formula  symmetry  system  theory  remark  result
ordered Ba0.5Ca0.5Se0.5Te0.5  P21/m, #11  -  GLLB-SC  doubtful  effective mass of electrons 0.40 m_0
TiGeO4  P21, #4  4 + 4 superlattice  PBEsol  doubtful  hole effective mass m_h* harmonically averaged over directions 3.381 m_0
NaCuMnTeSe  P3m1  1 + 1 superlattice  PBEsol0  -  highest spin magnetic moment among all atomic sites 4.470 μ_B
Y5C  R-3m  -  MACE-MPA-0 (machine-learned potential)  -  heat of formation -0.15 eV/atom
ordered Sc0.5In0.5N  P-421m, #113  2 + 2 superlattice  SCAN  -  median optical excitation energy 6.030 eV
VSb  P6/mmm, #191  -  PBEsol  -  calculated band gap 0.00 eV
Ir2LiSi  Fm-3m, #225  -  PBEsol  -  atomic volume 11.9 Å³/atom
VZnAlGa  I-4m2  1 + 1 superlattice  PET-OMAD-S (machine-learned potential)  -  heat of formation -0.16 eV/atom
CoIrPt2Cu2  C2/m  1 + 1 superlattice  r2SCAN  doubtful: it includes the strain energy of another functional's geometry  heat of formation -0.04 eV/atom
YLu  P-3m1  4 + 4 superlattice  r2SCAN  -  heat of formation 0.01 eV/atom
ZrPt2Ga  P63/mmc  -  LDA  -  heat of formation -1.03 eV/atom
GaCo2Mo  I4/mmm, #139  -  RPA@r²SCAN  doubtful: it includes the strain energy of another functional's geometry  heat of formation -0.03 eV/atom
Ba2BiSbO6  C2/m  1 + 1 superlattice  r2SCAN  -  heat of formation -2.29 eV/atom
ordered Ta0.5Nb0.5Co3  P4/mmm, #123  2 + 2 superlattice  LDA  -  DOS within ~0.4 eV of E_F 1.169 states/eV per atom
SnCo4U  F-43m, #216  -  PET-OMat-S (machine-learned potential)  -  heat of formation -0.13 eV/atom
Sc4ZrTiO2  P-3m1  2 + 2 superlattice  PBEsol+DMFT  -  largest lasting magnetic moment of any d shell in the paramagnetic regime 0.213 μ_B; largest instantaneous d-shell magnetic moment 1.689 μ_B; quasiparticle mass enhancement 1.065
RhNiY2  Pmma, #51  1 + 1 superlattice  PBEsol  -  heat of formation -0.50 eV/atom
GaHg3Sr2Ba2  Pm, #6  2 + 2 superlattice  PET-OMat-S (machine-learned potential)  -  heat of formation -0.44 eV/atom
LaBrClI  Pm, #6  3 + 3 superlattice  r2SCAN  -  hole effective mass m_h* harmonically averaged over directions 1.270 m_0
ordered MgAgAs0.5P0.5  P4/nmm, #129  2 + 2 superlattice  PBEsol  -  shear modulus (VRH average) 31.22 GPa; polycrystalline Young's modulus (Hill) 83.08 GPa; c11 126.1 GPa; c12 43.64 GPa; c13 68.02 GPa; c33 129.6 GPa
RhCaGeN  P4/nmm, #129  -  HSE06  -  DOS within ~0.4 eV of E_F 0.176 states/eV per atom
YSrO2Br  I4mm, #107  -  HSE06  -  heat of formation -3.02 eV/atom
Ti6TeS  Amm2  1 + 1 superlattice  PET-OMAD-S (machine-learned potential)  -  θ_D from elastic constants 348.8 K
W2VSi3C6  P3m1, #156  -  OFR2  doubtful: it includes the strain energy of another functional's geometry  heat of formation 0.14 eV/atom
NbS2  P63mc  -  GFN1-xTB (tight binding)  -  atomic volume 15.6 Å³/atom
WZr2Ge2  P4/mbm, #127  -  LDA  doubtful: it includes the strain energy of another functional's geometry  heat of formation -0.66 eV/atom
MgLa2CN  Cmmm  1 + 1 superlattice  r2SCAN  -  mean interatomic distance between carbon and its 6 nearest neighbouring atoms 2.605 Å
Cu2AuNiPt2Fe2  P-4m2, #115  2 + 2 superlattice  SevenNet-l3i5 (machine-learned potential)  -  atomic volume 13.7 Å³/atom
Ni6PtPdCo4  P3m1, #156  1 + 1 superlattice  PBEsol  -  magnetic moment 0.95 μB/atom
Sn2AuCuU2  P-3m1, #164  2 + 2 superlattice  PBEsol  -  magnetic moment 0.87 μB/atom
Al4FeCo  P4/mmm, #123  -  HSE06  -  calculated band gap 0.00 eV
MnLi2Br2Cl2  Pmm2, #25  2 + 2 superlattice  PBEsol  -  calculated band gap 1.53 eV